First-principles data

Compound; Case; Theory; Remark; Relative energy with respect to the ferroelectric Pca2_1 phase [meV per formula unit]
monoclinic (P21/c) HfO2 with Mg on 3.12% of the cation sites and Ta on 6.25% of the cation sites; stress-free, one quasi-random Hf29Ta2MgO64 cell; r2SCAN+rVV10; not checked against measurements; -43.3
non-polar orthorhombic (Pbcn) Hf0.5Zr0.5O2 with Ba on 6.25% of the cation sites and W on 6.25% of the cation sites; stress-free, one quasi-random Hf14Zr14Ba2W2O64 cell; r2SCAN+rVV10; not checked against measurements; 20.2